Calculated properties

We ran r2SCAN with spin–orbit coupling on free carriers (electrons) in Ca<sub>2</sub>MgMoN<sub>4</sub> (space group Pmn2<sub>1</sub>, orthorhombic) and found that its thermopower at 300 K for a doping level of 1e+18 cm⁻³ is -645 μV K⁻¹, its thermopower at 300 K for a doping level of 1e+19 cm⁻³ is -447 μV K⁻¹, its thermopower at 300 K for a doping level of 1e+20 cm⁻³ is -250 μV K⁻¹ and its thermopower at 300 K for a doping level of 1e+21 cm⁻³ is -79 μV K⁻¹. When free carriers (electrons) in LaInS<sub>3</sub> (space group Pnma, orthorhombic) is calculated with r2SCAN with spin–orbit coupling, the thermopower at 300 K for a doping level of 1e+18 cm⁻³ is -497 μV K⁻¹, the thermopower at 300 K for a doping level of 1e+19 cm⁻³ is -301 μV K⁻¹, the thermopower at 300 K for a doping level of 1e+20 cm⁻³ is -130 μV K⁻¹ and the thermopower at 300 K for a doping level of 1e+21 cm⁻³ is -21 μV K⁻¹. When Bi3ScSe6 (space group P21/m) is calculated with r2SCAN with spin–orbit coupling (remark: The undoped crystal's own electrons and holes change the coefficient by 10 μV/K or more up to 10¹⁹ per cm³ at 600 K and up to 10²⁰ at 900 K, and the second set's often at heavier doping and lower temperature too. Those values, of which some even have their sign reversed, hang on the gap, and on giving electrons and holes the same relaxation time. r2SCAN usually makes a gap too narrow. HSE06 gives these bands a gap of 0.56 eV), the intrinsic carrier density at 300 K is 1.7e+16 cm⁻³, the intrinsic carrier density at 600 K is 2.1e+18 cm⁻³ and the intrinsic carrier density at 900 K is 1.4e+19 cm⁻³. When electrons in LiSbS2 (space group C2/c) is calculated with HSE06 with spin–orbit coupling, the thermopower at 900 K for a doping level of 1e+18 cm⁻³ is -617 μV K⁻¹, the thermopower at 900 K for a doping level of 1e+19 cm⁻³ is -476 μV K⁻¹, the thermopower at 900 K for a doping level of 1e+20 cm⁻³ is -281 μV K⁻¹ and the thermopower at 900 K for a doping level of 1e+21 cm⁻³ is -107 μV K⁻¹. When Ta2O5 (space group Cm) is calculated with r2SCAN meta-GGA (remark: signs depend on the cell's orientation), the r<sub>33</sub>^ion is -1.37 pm/V, the r<sub>11</sub>^ion is -1.45 pm/V, the r<sub>51</sub>^ion is -1.22 pm/V, the r<sub>62</sub>^ion is 1.18 pm/V, the r<sub>13</sub>^ion is -0.77 pm/V and the r<sub>21</sub>^ion is -0.92 pm/V. When Mg<sub>3</sub>PtO<sub>2</sub>(BO<sub>3</sub>)<sub>2</sub> (space group C2/m, monoclinic) is calculated with HSE06 hybrid DFT, the electronic contribution to the dielectric constant is 3.63, the refraction index is 1.91, the birefringence is 0.235, the below-bandgap Fresnel reflectance is 0.097 and the electronic dipole polarizability is 15.3 Å³ per formula unit. We ran r2SCAN+rVV10 on Ba2OSe (space group Pnma) (remark: without LO-TO splitting) and found that its highest Γ-point phonon frequency is 410 cm-1. We ran r2SCAN meta-GGA on BaCO3 (space group Pmmn) and found that its calculated energy band gap is 5.22 eV. We ran r2SCAN meta-GGA on PtGaCrO6 (space group P42nm) and found that its Pt-projected mean phonon frequency is 210 cm-1, its Ga-projected mean phonon frequency is 224 cm-1, its Cr-projected mean phonon frequency is 313 cm-1 and its O-projected mean phonon frequency is 492 cm-1. When ScBe<sub>5</sub> (space group P6/mmm, hexagonal) is calculated with r2SCAN meta-GGA, the dω/dP of the highest-frequency phonon is 8.5 cm-1/GPa, the γ<sub>i</sub> of the highest-frequency mode is 1.35, the lowest Grüneisen parameter among modes from 50 cm-1 upward is 0.76 and the B is 111 GPa. We ran r2SCAN meta-GGA on LiScGe2O6 (space group P21/c) and found that its position of the strongest infrared absorption band is 708 cm-1, its absolute infrared intensity of the most intense band is 1223 km/mol, its combined IR intensity of all vibrational modes is 7399 km/mol and its highest infrared-active longitudinal optical mode frequency is 945 cm-1. When BaSr<sub>2</sub>Fe<sub>2</sub>O<sub>6</sub> (space group I4/mmm, tetragonal) is calculated with r2SCAN+U, the rms vibrational amplitude of barium along a single axis at T = 0 K is 0.035 angstrom, the rms vibrational amplitude of strontium along a single axis at T = 0 K is 0.040 angstrom, the rms vibrational amplitude of iron along a single axis at T = 0 K is 0.038 angstrom and the rms vibrational amplitude of oxygen along a single axis at T = 0 K is 0.062 angstrom. We ran r2SCAN+rVV10 on Ge<sub>2</sub>Te<sub>3</sub> (space group P-31m, trigonal) (300 K) and found that its percentage ratio of third-order to harmonic forces under classical thermal sampling is 21, its Γ<sub>4ph</sub> as a percentage of Γ<sub>total</sub> for heat-carrying phonons is 6 and its coherence contribution to lattice thermal conductivity in percent is 6. When free carriers (electrons) in LiHoS<sub>2</sub> (space group R-3m, rhombohedral) is calculated with HSE06 hybrid DFT, the thermopower at 600 K for a doping level of 1e+18 cm⁻³ is -599 μV K⁻¹, the thermopower at 600 K for a doping level of 1e+19 cm⁻³ is -401 μV K⁻¹, the thermopower at 600 K for a doping level of 1e+20 cm⁻³ is -211 μV K⁻¹ and the thermopower at 600 K for a doping level of 1e+21 cm⁻³ is -69 μV K⁻¹. We ran HSE06 with spin–orbit coupling on holes in BiScO4 (space group P2/c) and found that its peak thermoelectric power factor per relaxation time at 300 K is 21 ×10¹⁰ W/(m K² s), its peak thermoelectric power factor per relaxation time at 600 K is 34 ×10¹⁰ W/(m K² s) and its peak thermoelectric power factor per relaxation time at 900 K is 38 ×10¹⁰ W/(m K² s). When CoSi<sub>3</sub>P<sub>3</sub> (space group P2<sub>1</sub>, monoclinic) is calculated with HSE06 hybrid DFT, the electronic contribution to the dielectric constant is 14.8, the refraction index is 3.84, the birefringence is 0.081, the below-bandgap Fresnel reflectance is 0.345 and the electronic dipole polarizability is 21.1 Å³ per formula unit. We ran r2SCAN meta-GGA on alpha-Zr(SO<sub>4</sub>)<sub>2</sub> and found that its constant-volume specific heat capacity at 298 K is 0.607 kJ/(kg K). We ran r2SCAN meta-GGA on La<sub>2</sub>SF<sub>4</sub> (space group R-3m, rhombohedral) and found that its F<sub>vib</sub> including zero-point energy at 50 K is 41 meV/atom, its F<sub>vib</sub> including zero-point energy at 100 K is 38 meV/atom, its F<sub>vib</sub> including zero-point energy at 200 K is 23 meV/atom, its F<sub>vib</sub> including zero-point energy at 298 K is -1 meV/atom, its F<sub>vib</sub> including zero-point energy at 600 K is -118 meV/atom and its F<sub>vib</sub> including zero-point energy at 1000 K is -331 meV/atom. We ran r2SCAN+U on CaLaNiFeO<sub>6</sub> (space group Pc, monoclinic) (600 K) and found that its lattice thermal conductivity is 2.1 W/(m K), its lattice thermal conductivity without isotope scattering is 2.1 W/(m K), its κ<sub>lat</sub> (grain size 100 nm) is 1.8 W/(m K), its thermal diffusivity α (lattice only) is 0.59 mm²/s, its volumetric heat capacity at constant volume is 3.53 MJ/(m³ K) and its anharmonic phonon linewidth as a percentage of phonon frequency (weighted by heat capacity) is 6.7. We ran r2SCAN+rVV10 on Ga<sub>2</sub>TeSe<sub>4</sub> (space group I4/m, tetragonal) (600 K) and found that its frequency ω at which the normalized cumulative κ<sub>L</sub> reaches 50% is 40 cm-1 and its frequency ω at which the normalized cumulative κ<sub>L</sub> reaches 90% is 103 cm-1. We ran r2SCAN+rVV10 on Y<sub>2</sub>Te<sub>3</sub> (space group Fddd, orthorhombic) (300 K) and found that its a-axis phonon thermal conductivity κ<sub>ph</sub> is 2.8 W/(m K), its lattice thermal conductivity along the b axis is 3.1 W/(m K) and its lattice thermal conductivity κ<sub>l</sub> in the c direction is 2.8 W/(m K). We ran HSE06 with spin–orbit coupling on free carriers (electrons) in Tl<sub>2</sub>ZrS<sub>3</sub> (space group P2<sub>1</sub>/m, monoclinic) and found that its thermopower at 600 K for a doping level of 1e+18 cm⁻³ is -641 μV K⁻¹, its thermopower at 600 K for a doping level of 1e+19 cm⁻³ is -444 μV K⁻¹, its thermopower at 600 K for a doping level of 1e+20 cm⁻³ is -257 μV K⁻¹ and its thermopower at 600 K for a doping level of 1e+21 cm⁻³ is -102 μV K⁻¹. When CaV<sub>4</sub>O<sub>10</sub> (space group Pmm2, orthorhombic) is calculated with r2SCAN+U and HSE06 (remark: signs depend on the cell's orientation), the piezoelectric tensor component e<sub>15</sub> is 0.05 C m⁻², the piezoelectric tensor component e<sub>24</sub> is -0.16 C m⁻², the piezoelectric tensor component e<sub>31</sub> is 0.10 C m⁻², the piezoelectric tensor component e<sub>32</sub> is -0.05 C m⁻² and the piezoelectric tensor component e<sub>33</sub> is 0.12 C m⁻². When LiOH·H<sub>2</sub>O (space group C2/m, monoclinic) is calculated with r2SCAN+rVV10 and r2SCAN, the electron Fröhlich coupling constant is 1.98, the polaronic binding energy of a conduction electron is 211 meV, the conduction-band polaron mass is 0.81 mₑ, the α<sub>h</sub> is 5.82 and the mean LO phonon frequency ω<sub>LO</sub> is 104 meV.